First-principles data

r²SCAN+rVV10 run on Ac1 Ag1 Bi2 (space group No. 129), (101) face finished: surface energy per unit area = 0.8 J/m^2